Computed values

We ran r2SCAN with HSE06 band edges on Mg on Cu's site in Cu2MgSiSe4 (Pmn21) (in the growth that favours it most) (remark: further charges may be stable) and found that its defect formation energy at mid-gap is 0.96 eV.